First-principles data

An oxygen dopant on a germanium site (O_Ge) in zinc-blende Ge0.5Si0.5 (host modeled as ordered, neutral charge state, relaxed off-site geometry similar to O_i + neighboring vacancy) was studied in GGA-PBEsol (remark: from a small supercell, whose images affect the defect strongly), where its distance from O to Si (the 2 nearest Si among the neighbors of O and of its starting site) equals 1.70 Å and its distance from O to Si (the 3rd to 4th nearest Si among the neighbors of O and of its starting site) equals 3.03 Å.